Compound, Symmetry, System, Functional, Remark, Result
TaW₄, "Fmmm, No. 69", -, TPSS, -, calculated bandgap 0.00 eV
Co₂RhNiP₂, "P-62m, No. 189", +1% [0001] uniaxial strain, MACE-MPA-0 (machine-learned potential), -, cell volume per atom 11.7 Å^3/atom
SnSe, -, "atomically thin sheet, isotropic in-plane strain of +1.2%", r²SCAN, without LO-TO splitting, ω_max(Γ) 208 cm^-1
MnFePtNi, "Pmmm, No. 47", -, GGA-PBE, doubtful: it includes the strain energy of another functional's geometry, formation enthalpy -0.21 eV per atom
KLaTi2O6, Amm2, -, GGA-PBE, -, electron effective mass m* 0.99 m_0
AuAsH4, Cmmm, at 4.5 GPa, PBE+D3(BJ), -, cell volume per atom 9.5 Å^3/atom
BaSnHf₂O₆, "P4/mmm, No. 123", -, GGA-PBE, doubtful, electron effective mass m* 0.84 m_0
CuAu-type NaBi, -, at 1.5 GPa, GGA-PBEsol, without LO-TO splitting, ω_max(Γ) 179 cm^-1
Ga4AlP5, R3m, +2.25% shear strain between [11-20] and [1-100], GGA-PBEsol, -, electron effective mass m* 0.38 m_0
VMnAg₅, "Cm, No. 8", +1.12% [010]/[001] shear strain, GGA-PBE, not the ground state, magnetization M 0.97 Bohr magnetons per atom
Ge₂Si₃C₅, "P3m1, No. 156", -, GGA-PBEsol, -, cell volume per atom 11.1 Å^3/atom
InGaSb₂, "P3m1, No. 156", +3% [1-100] uniaxial strain, RPBE+D3, -, cell volume per atom 33.1 Å^3/atom
chalcopyrite AgAlTe₂, -, -, r²SCAN, without LO-TO splitting, ω_max(Γ) 313 cm^-1
Ga₂AsBi, "P-4m2, No. 115", -, AM05, -, cell volume per atom 27.7 Å^3/atom
Pt₄S₃Se₅, "P3m1, No. 156", "38% unlike-species pairs, P3m1 ordering", LDA, -, electronic DOS in a window of about ±0.4 eV centered on the Fermi energy 0.242 states/eV per atom
C, -, "atomically thin sheet, in-plane uniaxial ε = -1%, ⊥ shortest lattice translation", GGA-PBE, -, lowest Γ-point phonon frequency excluding acoustic modes (imaginary reported as negative) 865.3 cm^-1